Simulation summary

When FrRbLuInI₆ in #216 is calculated with DFT (r2SCAN) (remark: doubtful: the cell and its end members may not have kept one structure), the energy of mixing from Fr2LuInI6 and Rb2LuInI6 in the Fm-3m structure is 0.115 meV/atom.
When LaPdGa₂Si in #44 is calculated with r²SCAN+SOC, the energy of formation is -0.78 eV per atom.
We ran PET-MAD-S 1.6 (machine-learned potential) on AlGaN2 in P-4m2 and found that its mean lattice thermal conductivity at 300 K is 116.6 W/(m K), its lattice thermal conductivity across the c axis at 300 K is 134.7 W/(m K), its lattice thermal conductivity along the c axis at 300 K is 80.48 W/(m K) and its mean lattice thermal conductivity at 300 K with a single isotope of each element is 126.3 W/(m K).
We ran DFT (PBEsol) on Ra₂LaPO₆ in #225 and found that its lowest optical phonon at the zone centre (negative if imaginary) is 95.91 cm⁻¹, its mean electronic relative permittivity is 4.704, its long-wavelength refractive index (mean over directions) is 2.169 and its birefringence (extraordinary less ordinary index) is 0.000.
We ran DFT (r2SCAN) on Be₃Hg₅S₆Se₂ in #156 and found that its density is 6.488 g/cm³, its mean distance to the nearest neighbour is 2.335 Å, its lattice constant a is 3.896 Å, its lattice constant c is 26.87 Å and its mean distance from the Be site to its 4 nearest neighbours is 2.283 Å.
We ran revTPSS on orthorhombic VIr (-0.5% axial strain in the [100] direction) (remark: doubtful: the average over energy may be far from the value at the Fermi level itself, and can even change the other way) and found that its density of states within about 0.2 eV of the Fermi level is 0.602 states/eV per atom.
We ran DFT (PBEsol) on LaYNb2O8 in I-4 (remark: without LO-TO splitting) and found that its top optical phonon is 790 cm⁻¹.
We ran hybrid DFT (HSE06) on Zr₂PdSb₃ in #115 (remark: without LO-TO splitting) and found that its top optical phonon is 197 cm⁻¹.
We ran DFT (r2SCAN) on Zn₃HgW₂O₈ in #1 (+1.2% axial strain in the [001] direction) and found that its energy relative to the unstrained cell is 0.326 meV/atom and its uniaxial stress, positive in tension is 0.624 GPa.
Experiment gives unstrained TiO2 (phase not stated) a band gap of 3.05 eV (at T above 800 K). When titanium dioxide (TiO₂) in #87 (constrained to the GeO₂ lattice) is calculated with DD-r²SCANH, the calculated band gap is 4.82 eV.
When TlSnI3 in R-3 is calculated with r²SCAN+rVV10, the elastic constant C13 is 16.17 GPa, the elastic constant C33 is 20.48 GPa, the elastic constant C44 is 4.08 GPa, the Poisson's ratio (Hill average) is 0.451, the longitudinal speed of sound in a polycrystal is 1.837 km/s and the transverse speed of sound in a polycrystal is 0.547 km/s.
We ran DFT (PBEsol) on BSi₂P in #122 (at 6 gigapascals) (remark: without LO-TO splitting) and found that its top optical phonon is 807 cm⁻¹.